First-principles data

At the r2SCAN+rVV10 level, the band of the O-H stretch of weakly hydrogen-bonded OH bonded to Si (2 modes per cell) at the reacting site after the step O-H* + O-MoCl4* → (O)2MoCl3* + HCl (earlier: MoCl5 binds at O-H and loses Cl as HCl) on a-SiO2 with 4.1 surface OH sites per nm² (slab model with a cell area of 1.5 nm²) (remark: such values missed their lab check in r2SCAN+rVV10; one small patch, and a learned potential made the glass; the product may have lower forms; rough for a hydrogen-bonded group) shows a Morse estimate of the anharmonic vibrational wave number of 3490 cm-1.
At the LAK on r2SCAN geometries level, a Zn atom (neighbours O at 1.86, 1.91, 1.99 and 2.11 Å; nearest metal In at 2.97 Å; 2.72 Å from the defect) at interstitial H (charge 0; as H on metal; nearest metals Zn at 1.7 Å, Zn at 2.7 Å, Zn at 2.8 Å, Ga at 2.9 Å and Zn at 3.0 Å) in InGaZnO4 in the amorphous phase (remark: a learned potential made the glass; the isotropic part lacks core polarization; this form is never the stable one in HSE06) shows an isotropic part of the ⁶⁷Zn hyperfine interaction of -8.1 MHz, a smallest-magnitude ⁶⁷Zn A-tensor principal component of -7.6 MHz, a ⁶⁷Zn hyperfine tensor eigenvalue of second-largest magnitude of -8.1 MHz and a principal ⁶⁷Zn HFCC (largest in magnitude) of -8.6 MHz.
At the HSE06+D3(BJ)//r2SCAN+rVV10 level, a 2-atom Mn cluster on bare monoclinic HfO2(-111) (lowest form found, unreacted with the surface) (remark: the same calculation in r2SCAN+rVV10 missed its lab check) shows an Eb = (E_slab + n E_atom − E_cluster/slab)/n of 1.44 eV.